Pd₂IrTi₂ (105) (#139) was studied in r2SCAN, where its surface energy equals 1.87 J/m2.
Within r2SCAN, HgMgSi₂O₆ (110) (#15) is found to have a surface energy of 0.79 J/m2.
FeB-type thorium monosilicide was studied in r2SCAN+rVV10, where its formation energy equals -0.73 eV/atom. In experiments on it, the formation enthalpy is -128 kJ/mol (orthorhombic, 298 K).
Within HSE06, Ba₄Sb₂O (#107) is found to have a calculated band gap of 1.20 eV.
ZnLiKGeAs₄ (#82) was studied in r2SCAN+rVV10, where its formation energy equals -0.38 eV/atom.
The (210) surface of Sr2CuVO6 (Fm-3m) was studied in r2SCAN, where its surface energy equals 0.98 J/m2.
Within r2SCANh, NbTi₇Mg₃₁CuN₃₂ (#1) is found to have a density of 3.29 g/cm³.
Within r2SCAN, Sn₃Ir₂Ge (#160) is found to have a shear modulus of 25.9 GPa and a Young's modulus of 73 GPa.